DFT results

Crystal; Symmetry; System; Theory; DOS within ~0.4 eV of EF [states/eV per atom]
Y3TiGa12; P4/mmm, No. 123; neutral Ti antisite on the Y site (site 1 of 2), 32-atom simulation cell; HSEsol; 0.354
Pd8In2Bi; Cmmm; Sn substituting for In, 1 in 6; PBEsol; 0.437